Simulation summary

compound, symmetry, case, theory, result
MgAl2O4 spinel, Fd-3m, -, DFT-HSE06, calculated bandgap energy 7.23 eV
CaW₃O₉, Cmcm, (130) surface, DFT-r2SCAN, surface energy 0.58 J/m²
Ba₂MnO₄, I4/mmm, "double counting: following, kelvin: 600", r²SCAN+DMFT at 600 K, relative DMFT spectral weight of the magnetic ions at the poorer gap edge (taken as 0 for no gap or a gap set by a wide band) 55 %
SrRhSb, P2₁/c, -, r²SCAN+rVV10, D_calc 6.73 g/cm3; energy above the lowest-energy combination of other phases 2 meV atom⁻¹; energy of cohesion 4.36 eV/atom; N(E_F) 0.26 per eV per atom